DFT results

According to DFT (r2SCAN), an O dangling bond (backed by one Si) with added H near the interface of SiO2 on Si(001) (model 4) (7.4 Å into the amorphous SiO2 from interface 1) (remark: one site in one model; a lower structure may be missing; the same calculation in HSE06 missed its lab check) has a passivation energy E_pass vs. molecular H2 (E_F = E_v + E_g/2 of Si, exothermic if negative) of -2.50 eV.

At the DFT (r2SCAN) level, missing O atom with 2 H atoms added, near the boundary of amorphous HfO2 on amorphous InGa3Zn2O8 (0.1 Å into the amorphous HfO2 from interface 2) (remark: one site in one model; the defect moves or rebonds away from this site; a lower structure may be missing; the passivant doesn't stay bonded at the defect; includes a wider rearrangement of the stack; not checked against measurements) shows a reaction energy of passivation with H2 as the atomic reservoir, E_F at midgap of amorphous InGa3Zn2O8 (negative if exothermic) of -1.88 eV.

According to DFT (r2SCAN), Si_db + H (site back-bonded to three Si) near the interface of an Al2O3 film on a Si(001) substrate (0.9 Å into the Si from interface 1, the upper (001) face of Si against Al2O3) (remark: one site in one model; a lower structure may be missing; the same calculation in HSE06 missed its lab check) has a passivation energy E_pass vs. molecular H2 (E_F = E_v + E_g/2 of Si, exothermic if negative) of -0.82 eV.

At the hybrid DFT (HSE06) level, substitutional Sn on an Ga site with added H near the amorphous Al2O3/amorphous InGa3Zn2O8 interface (0.7 Å into the amorphous InGa3Zn2O8 from interface 1) (remark: one site in one model; an unsure charge correction; not checked against measurements) shows a reaction energy of passivation with H2 as the atomic reservoir, E_F at midgap of amorphous InGa3Zn2O8 (negative if exothermic) of -2.11 eV.

According to HISS, an O vacancy with added H near the interface of amorphous SiO2 on amorphous InGaZnO4 (model 2) (0.5 Å into the amorphous InGaZnO4 from interface 1) (remark: one site in one model; includes a wider rearrangement of the stack; a lower structure may be missing; the passivant doesn't stay bonded at the defect; not checked against measurements) has a reaction energy of passivation with H2 as the atomic reservoir, E_F at midgap of amorphous InGaZnO4 (negative if exothermic) of -1.69 eV.

At the HISS level, missing O atom with 2 H atoms added, near the boundary of amorphous Al2O3 on amorphous InGaZnO4 (1.5 Å into the amorphous InGaZnO4 from interface 1) (remark: one site in one model; a nearby site is lower; a lower state of another sort isn't counted; a lower structure may be missing; the passivant doesn't stay bonded at the defect; includes a wider rearrangement of the stack; not checked against measurements) shows a reaction energy of passivation with H2 as the atomic reservoir, E_F at midgap of amorphous InGaZnO4 (negative if exothermic) of -4.05 eV.

According to HISS, an O vacancy with added H near the interface of amorphous HfO2 on amorphous In2O3 (5.4 Å into the amorphous HfO2 from interface 1) (remark: one site in one model; a nearby site is lower; a lower state of another sort isn't counted; a lower structure may be missing; the passivant doesn't stay bonded at the defect; includes a wider rearrangement of the stack; not checked against measurements) has a reaction energy of passivation with H2 as the atomic reservoir, E_F at midgap of amorphous In2O3 (negative if exothermic) of -4.02 eV.

According to DFT (r2SCAN), near-interface Si_In after H addition in a stack of amorphous Al2O3 on (001)-oriented bixbyite In2O3 (3.7 Å into the bixbyite In2O3 from interface 1) (remark: one site in one model; not checked against measurements) has a passivation reaction energy E_r w.r.t. molecular H2, with the Fermi level midway between the VBM and CBM of In2O3 in the bixbyite structure (negative values exothermic) of -1.41 eV.

At the hybrid DFT (HSE06) level, V_O with added H near the a-Al2O3/a-In3GaZn2O8 interface (1.3 Å into the amorphous In3GaZn2O8 from interface 1) (remark: one site in one model; a nearby site is lower; a lower state of another sort isn't counted; a lower structure may be missing; the passivant doesn't stay bonded at the defect; includes a wider rearrangement of the stack; not checked against measurements) shows a reaction energy of passivation with H2 as the atomic reservoir, E_F at midgap of amorphous In3GaZn2O8 (negative if exothermic) of -2.24 eV.

At the HISS level, substitutional Al on an Zn site with added H near the amorphous HfO2/amorphous InGaZn4O7 interface (2.3 Å into the amorphous InGaZn4O7 from interface 1) (remark: one site in one model; not checked against measurements) shows a reaction energy of passivation with H2 as the atomic reservoir, E_F at midgap of amorphous InGaZn4O7 (negative if exothermic) of -1.64 eV.

At the HISS level, V_O with added H near the a-Al2O3/a-InGaZn4O7 interface (1.9 Å into the amorphous Al2O3 from interface 1) (remark: one site in one model; a lower structure may be missing; the passivant doesn't stay bonded at the defect; not checked against measurements) shows a reaction energy of passivation with H2 as the atomic reservoir, E_F at midgap of amorphous InGaZn4O7 (negative if exothermic) of -1.55 eV.

According to hybrid DFT (HSE06), missing O atom with 2 H atoms added, near the boundary of amorphous Al2O3 on amorphous SiO2 (2.1 Å into the amorphous Al2O3 from interface 1) (remark: one site in one model; an unsure charge correction; a lower structure may be missing; not checked against measurements) has a reaction energy of passivation with H2 as the atomic reservoir, E_F at midgap of amorphous Al2O3 (negative if exothermic) of 0.31 eV.

According to HISS, Si_db + H (site back-bonded to three Si) near the interface of a HfO2 film on a Si(001) substrate (0.7 Å into the Si from interface 2, the lower (001) face of Si against HfO2) (remark: one site in one model; a lower structure may be missing; the same calculation in HSE06 missed its lab check) has a passivation energy E_pass vs. molecular H2 (E_F = E_v + E_g/2 of Si, exothermic if negative) of -0.84 eV.

According to DFT (r2SCAN), an N dangling bond (backed by two Si) with added H near the interface of SiO2 on Si3N4 (6.6 Å into the amorphous Si3N4 from interface 2) (remark: one site in one model; a lower structure may be missing; not checked against measurements) has a reaction energy of passivation with H2 as the atomic reservoir, E_F at midgap of amorphous Si3N4 (negative if exothermic) of -1.43 eV.

According to HSE06+D3(BJ), an O dangling bond (backed by one Hf) with added H near the interface of amorphous HfO2 on monolayer WSe2 (1.3 Å into the amorphous HfO2 from interface 1) (remark: one site in one model; a lower structure may be missing; not checked against measurements) has a passivation reaction energy (negative if exothermic) exchanging atoms with H2 molecules (Fermi level at mid-gap of monolayer WSe2) of -2.23 eV.

At the hybrid DFT (HSE06) level, a C dangling bond (backed by three Si, a C adatom over a second-layer C) with added H near the interface of SiO2 on the polar faces of 4H-SiC (model 2) (0.4 Å into the amorphous SiO2 from interface 1, the Si face, (0001), of 4H-SiC against SiO2) (remark: one site in one model; a lower structure may be missing; this method missed its lab check) shows a passivation energy E_pass vs. H2 molecules at E_F = E_v + E_g/2 of 4H-SiC (exothermic if negative) of -1.45 eV.

According to DFT (r2SCAN), a Ge dangling bond (backed by three Si) with added H near the interface of SiO2 on relaxed Si0.75Ge0.25(001) (0.6 Å into the Si0.75Ge0.25 from interface 2) (remark: one site in one model; a lower structure may be missing; the same calculation in HSE06 missed its lab check) has an energy of reaction for passivation, with the atomic chemical potential fixed by H2 molecules and E_F at the centre of the Si0.75Ge0.25 band gap (negative if energy is released) of -0.72 eV.

At the HISS level, V_O with added H near the a-HfO2/a-In3GaZn2O8 interface (0.0 Å into the amorphous HfO2 from interface 2) (remark: one site in one model; includes a wider rearrangement of the stack; a lower structure may be missing; the passivant doesn't stay bonded at the defect; not checked against measurements) shows a reaction energy of passivation with H2 as the atomic reservoir, E_F at midgap of amorphous In3GaZn2O8 (negative if exothermic) of -2.04 eV.